Calculated properties

Calculations on a Li_Ga center in wurtzite gallium nitride (space group P63mc) (q = -2, defect density 1×10²⁰ cm⁻³, without phonon-carrier scattering, orientational average) with HSE06 (partly with r2SCAN force constants) + T-matrix and Boltzmann transport (remark: the same calculation in r2SCAN missed its lab check on dopants that give free carriers; the defect's scattering is probably a little low) yield a loss of lattice thermal conductivity (LTC) at 300 K of 43 % and an excess thermal resistivity at 300 K of 3.2 m K/kW.
Calculations on a peroxide O-O dimer (self-trapped holes, defect charge +2) in amorphous In-Ga-O (2:1 In:Ga) (charge +2, as a peroxide ion, with O bonded to In at 2.13 Å, In at 2.21 Å, and O bonded to In at 2.14 Å, In at 2.24 Å) with r2SCAN (remark: a learned potential made the glass) yield an interatomic distance in the O–O bond of 1.485 Å, a highest harmonic frequency from a partial Hessian of the defect atoms only of 877 cm^-1 and an average net Bader charge on that O of -0.71 e.
With RPBE ΔSCF on r2SCAN+rVV10 geometries, we obtain for a Cl atom (bonded to 3 Ir of the surface) of reacted SiMeCl3 (split into CH3Cl2Si (on Ir) and Cl (on Ir)) on adsorbate-free Ir(111) (surface coverage 0.98 nm⁻²) (remark: not checked against measurements; other products may be lower) a core-level Cl 2p3/2 binding-energy shift (relative to Cl bonded to Si in gaseous SiMeCl3, after adding the adsorbate-free surface's work function) of -2.00 eV.
Calculations on an O atom (bonded to 4 In at 2.16 to 2.48 Å) in amorphous In-Zn oxide (In:Zn = 1:1) (defect-free, quenched sample 2) with r2SCAN with semicore states (remark: such values missed their lab check; a learned potential made the glass) yield a ¹⁷O quadrupole coupling constant (C_Q) of 2.90 MHz.
Calculations on a Li_Zn-Hf_In pair in IGZO (InGaZnO4) (space group P2/m) (Ga and Zn ordered in rows, charge 0, on the In site with 6 O at 2.17 to 2.23 Å, atom: O with 1 Li at 1.99 Å, 1 Hf at 2.03 Å and 2 In at 2.13 to 2.15 Å, 2.0 Å from the defect) with PBEsol ΔSCF on r2SCAN geometries (remark: such values missed their lab check) yield an O 1s BE shift referenced to the same crystallographic site in the pristine host of -0.26 eV and a ΔEB(O 1s) relative to the perfect-crystal O site average of -0.50 eV.
Calculations on S-doped Σ19 (116)[1-10] symmetric tilt grain boundary in bcc Mo (solute coverage of one atom per 0.61 nm²) with RPBE (remark: the same calculation in r2SCAN missed its lab check) yield a solute segregation energy to the lowest-energy site from a substitutional site in bulk Mo (negative if bound) of -2.96 eV.
Calculations on ZnCl(O2CH)⁻(g) → Zn(O2CH)(g) + Cl⁻(g) with ωB97M-V//ωB97X-D3(BJ) (remark: not checked against measurements) yield a fragmentation energy at 0 K of 1.79 eV.
Calculations on hcp Ru(10-11) roughened by 0.5 monolayer of its own atoms on random lattice sites (mean of 2 samples, cut with its top layer 0.34 Å above the next, 105 Å² surface cell) with LAK + Boltzmann transport (remark: the same calculation in r2SCAN missed its lab check) yield a fraction of drift momentum lost in surface scattering, 1 - p (0 if specular) of 0.883, a surface-scattering contribution to the resistivity–thickness product per surface, thick-film limit, averaged over current directions of 7.94 μΩ cm nm, a Δρ·d per surface, thick-film limit, I ∥ [1-210] of 7.95 μΩ cm nm and a Δρ·d per surface, thick-film limit, I ∥ [10-1-2] of 7.93 μΩ cm nm.
With dielectric-dependent r2SCAN hybrid on r2SCAN geometries, we obtain for undissociated screw dislocation with interstitial Cr at its core, in silicon (Si) (space group Fd-3m) (Burgers vector 1/2⟨110⟩, line along ⟨110⟩, core structure: glide set, reconstructed with a double period, one defect per 15.4 Å of line) (remark: the same calculation in r2SCAN missed its lab check; the clean core has a lower form, which was corrected for) a defect–dislocation binding energy for q = +1, positive for attraction of 0.72 eV.
With scalar-relativistic CCSD(T), we obtain for a neutral Sr atom interacting with a neutral Sb atom in vacuum (lowest electronic state found, relative to the separated-atom limit) (remark: not checked against measurements; less sure, as one determinant describes the pair poorly) a pair interaction energy at an interatomic distance of 2.8 Å of -0.406 eV.
With r2SCAN-D4//ωB97X-D3(BJ), we obtain for gaseous BCl3(NHMe2) (name: trichloro(dimethylamine)boron) (remark: not checked against measurements) an ionization energy without geometry relaxation of 9.64 eV and an adiabatic IP (cation fragments into a weakly bound complex) of 8.87 eV.
Calculations on the aqueous cleavage of the Si-O bond of Si(CH3)3-OH (a cluster model of a low-k organosilicate) by HF with H3O⁺ (3 further explicit waters, etchant at 1 mol/L, its parts already together, direct path with no adduct) with ωB97M-V/SMD//B3LYP-D4 (remark: this method missed its lab check) yield an electronic energy of the pre-reaction complex with respect to the separated reactants of -44.3 kJ mol⁻¹, an electronic energy of the transition state relative to the separated reactants (Si-F forms, Si-O breaks and 3 H transfers) of -6.0 kJ/mol and a product complex (PC) electronic energy relative to infinitely separated reactants of -70.8 kJ mol⁻¹.
With PBE0-D3(BJ) on r2SCAN+rVV10 geometries, we obtain for the reaction Zr-O + HCl → Zr-Cl + H-O of one molecule with one Zr-O bond in amorphous ZrO2 (at one 2 Å bond picked for a low transition state, with the attacked Zr bonded to 6 O, and the leaving O to 2 Zr at an angle of 146° to the bond) (remark: not checked against measurements; a learned potential made the glass; other bonds change too; the search is unsure in glasses with a metal) an energy of the unreacted molecule adjacent to the bond vs. the isolated molecule and guest-free glass of 0.81 eV.
Calculations on [Pb(NH3)(H2O)5]²⁺(aq) (distorted pentagonal pyramidal, singlet) with ωB97M-V/SMD//B3LYP-D4 with no outer waters yield a Pb–N(NH₃) WBI of 0.41, a WBI_min(Pb–OH2) of 0.15 and a max. WBI(Pb–OH2) of 0.20.
Calculations on Al-doped rutile TiO2 with 2 Al replacing Ti and 1 O vacancy per 8 formula units (lowest arrangement found, (101) film strained 50% of the way to the lattice of RuO2, space group P1, the ideal rutile cell's axes, single domain at 0 K and fixed strain) with r2SCAN+rVV10 with PBEsol's Born charges and ε∞ (remark: this method missed its lab check; undoped rutile TiO2 comes out much too soft) yield a secant permittivity along the film normal between ±1 MV/cm of 58.4, a change in out-of-plane polarization from 0 to 1 MV/cm, for the stiffer sign of the field of 4.98 μC/cm² and a volumetric energy storage density (ESD) at 1 MV/cm across the film thickness in the stiffer bias polarity of 2.44 J/cm³.
With LDA, we obtain for tetragonal (P42/nmc) Hf0.5Zr0.5O2 with Mg on 3.12% of the cation sites and compensating vacancies on 1.56% of the O sites (clamped to the polar phase's (001) plane at 0% biaxial strain, in its own lowest orientation, one quasi-random Zr16Hf15MgO63 cell) (remark: not checked against measurements; the cell is held, and may deform if free) a mean optical dielectric constant of 5.29.
With RPBE//rev-vdW-DF2, we obtain for the reaction 1/2 [CoCl2]2(g) + 3 Si2Cl6(g) → CoSi(s) + 5 SiCl4(g) (remark: this method missed its lab check, putting depositions too far uphill) a ΔE_elec of reaction of -3.22 eV, a reaction free energy ΔG(T = 200 °C, pi = 1 bar for each gas) of -3.78 eV, a reaction free energy ΔG(T = 300 °C, pi = 1 bar for each gas) of -3.88 eV and a reaction free energy ΔG(T = 400 °C, pi = 1 bar for each gas) of -3.97 eV.
With HSE06-D3(BJ)//r2SCAN+rVV10, we obtain for the reaction O-[C3H9Si]* + Hf(NMe2)4 → O-Hf(NMe2)3* + [C3H9Si]NMe2 (Hf(NMe2)4 = tetrakis(dimethylamido)hafnium) at a full inhibitor layer of (dimethylamino)trimethylsilane (bound by SiMe3(NMe2) + H* → SiC3H9* + C2H7N; 2.5 per nm²) on a-HfO2 slab with 6.7 surface OH per nm² (slab cell with a surface area of 1.19 nm²) (remark: not checked against measurements; an unconfirmed saddle; one patch of a glass that a learned potential made; other bonds change too) a ΔE‡ relative to the separated reactants of 0.96 eV and an activation barrier from the adsorbed state of 2.02 eV.
With r2SCAN, we obtain for oxygen vacancy near the a-Al2O3/a-SiO2 interface (3.1 Å deep in the a-SiO2 layer measured from interface 1, bonded to 2 Si) (remark: one site in one model; includes a wider rearrangement of the stack; the same calculation in HSE06 missed its lab check) a Hubbard U of the defect level, U_eff, with q = +1 as the middle charge state of -1.09 eV.
Calculations on the gas-phase reaction Sn(CF3)Cl3 → SnCl3 + CF3 with r2SCAN-D4//PBE0-D3(BJ) yield an enthalpy of bond dissociation at 298 K of 210.6 kJ mol⁻¹.
Calculations on a Zn atom (bonded to 4 O; 3.87 Å from the defect) at an O vacancy holding one H (charge -1; as H on metal; the missing O was bonded to 2 In and 2 Zn; nearest metals Zn at 1.6 Å, In at 1.9 Å, Zn at 2.3 Å, In at 2.8 Å and Zn at 3.5 Å) in non-crystalline In–Ga–Zn oxide with [In]:[Ga]:[Zn] = 1:1:2 with r2SCAN (remark: not checked against measurements; a learned potential made the glass; metals trap two of the electrons, and in HSE06 such forms are almost never as stable as charge +1; without the cell's charged background, about 0.2 eV higher per unit of positive charge; with the core hole its sign may differ) yield an initial-state Zn 1s core-level binding energy shift relative to the Zn average in the defect-free film of -0.14 eV and a defect-induced initial-state shift in the Zn 1s binding energy of the same atom of -0.04 eV.
With PBE0-D3(BJ)/SMD//B3LYP-D4, we obtain for Si–Si bond rupture in aqueous medium with HF2⁻ as the etching species (silicon represented by the cluster Si(SiH3)2(OH)–SiH3) (associative alternative to the lowest reaction path identified, at 1 M etchant with 6 more explicit waters) (remark: this method missed its lab check) a maximum Gibbs energy rise from the reactants or any minimum to a later transition state at 25 °C of 81.2 kJ mol⁻¹.
With rev-vdW-DF2, we obtain for the decomposition of adsorbed Al(N(CH3)2)(Me-amd) to adsorbed Al(Me-amd) and adsorbed N(CH3)2 on the Al/Ni-terminated (110) surface of NiAl (Me-amd: N,N'-dimethylacetamidinate) (remark: this method puts whole depositions too far uphill) a surface reaction energy ΔE, each adsorbate in its own cell of 0.89 eV.
Calculations on layered hexagonal (held flat) AlN with Mg on 12.5% of the cation sites and Sn on 12.5% of the cation sites (stress-free, one quasi-random Al36Mg6Sn6N48 cell) with PBEsol (remark: the same calculation in HSE06 missed its lab check) yield a calculated Eg (counting any defect levels) of 1.70 eV.
With PBE0-D3(BJ)/SMD//B3LYP-D4, we obtain for the aqueous cleavage of the Si-O bond of Si(OH)-O at a bridgehead of the cage Si(OSiH2O)3SiH (a cluster model of SiO2) by HF (3 extra explicit H2O, [etchant] = 1 M, associative pathway) (remark: this method missed its lab check) a ΔG of the reactant complex vs. separated reactants (25 °C) of 23.7 kJ mol⁻¹, a first transition-state free energy with respect to infinitely separated reactants (silicon–fluorine bond formation and hydrogen transfer, 25 °C) of 61.9 kJ mol⁻¹, a ΔG of the adduct intermediate with respect to the separate reactants at 25 °C of 50.7 kJ mol⁻¹ and a product-complex free energy at 25 °C, referenced to the free reactants of -1.3 kJ mol⁻¹.
Calculations on the cleavage of adsorbed BN(C(CH3)(NCH3))(CH3) into surface-bound N,N'-dimethylacetamidinate and B* on the (111) face of nickel (Me-amd: N,N'-dimethylacetamidinate) with harmonic transition-state theory on rev-vdW-DF2 (remark: this method missed its lab check on barriers) yield a log10(k1/s⁻¹), forward step, T = 200 °C of -5.4, a log10(k1/s⁻¹), forward step, T = 300 °C of -2.2, a log10(k1/s⁻¹), forward step, T = 400 °C of 0.0 and a lg(k_rev/s⁻¹) at 300 °C, site-normalised, unit coverages of 9.0.
Calculations on a neutral Zn atom interacting with a neutral Re atom in vacuum (spin-polarized (unrestricted), lowest state found) with scalar-relativistic r2SCAN yield a net number of unpaired electrons at 0.35 Å of 1, a net number of unpaired electrons at 0.4 Å of 1, a net number of unpaired electrons at 0.45 Å of 1, a net number of unpaired electrons at 0.5 Å of 1, a net number of unpaired electrons at 0.6 Å of 1 and a net number of unpaired electrons at 0.7 Å of 1.
Calculations on a neutral Br atom interacting with a neutral Tl atom in vacuum (spin-polarized (unrestricted), lowest state found) with scalar-relativistic r2SCAN yield a net number of unpaired electrons at 1 Å of 0.00, a net number of unpaired electrons at 1.1 Å of 0.00, a net number of unpaired electrons at 1.2 Å of 0.00, a net number of unpaired electrons at 1.3 Å of 0.00, a net number of unpaired electrons at 1.4 Å of 0.00 and a net number of unpaired electrons at 1.5 Å of 0.00.
Calculations on an O atom (bonded to 1 In and 2 Ga at 1.81 to 2.38 Å) in non-crystalline In–Ga–Zn oxide with [In]:[Ga]:[Zn] = 1:2:1 (sample 3, generated by quenching, no defect introduced) with LAK on r2SCAN geometries (remark: such values missed their lab check; a learned potential made the glass) yield a ¹⁷O quadrupole coupling constant (C_Q) of 5.47 MHz.
With optB88-vdW//rev-vdW-DF2, we obtain for the reaction Ti(N(CH3)2)2(Cp)* → Ti(N(CH3)2)(Cp)* + N(CH3)2* on Si-terminated C49-TiSi2(021) (axes a < c < b) (remark: the same calculation in rev-vdW-DF2 missed its lab check; the saddle has no imaginary mode on a rigid slab) an intrinsic activation energy of the surface step, from the adsorbed reactant of 0.13 eV.
Calculations on splitting of chemisorbed TaI2 into adsorbed TaI and an iodine adatom on Al-terminated Al3Ta(110) with r2SCAN+rVV10//rev-vdW-DF2 (remark: the same calculation in rev-vdW-DF2 missed its lab check) yield an intrinsic activation energy of the surface step, from the adsorbed reactant of 0.74 eV.
Calculations on the reaction N-H* + benzaldehyde → N-(benzaldehyde·H)* on amorphous Si3N4 surface with 4.3 NH2 nm⁻² and 4.3 NH nm⁻² (lateral cell area 1.16 nm², under 10 Pa of gas) with transition-state theory on HSE06-D3(BJ)//r2SCAN+rVV10 (remark: r2SCAN+rVV10 missed its lab check on sticking probabilities; its edge-sharing tetrahedra may be unusually reactive; one patch of a glass that a learned potential made; the product can fall back, so it assumes a further step that takes 1 s; the slab has a lower form) yield a log10(net TOF / s⁻¹) at 150 °C, without competing reactions of -4.5, a log10(net TOF / s⁻¹) at 250 °C, without competing reactions of -4.8, a log10(net TOF / s⁻¹) at 350 °C, without competing reactions of -6.3 and a log10(net TOF / s⁻¹) at 450 °C, without competing reactions of -7.5.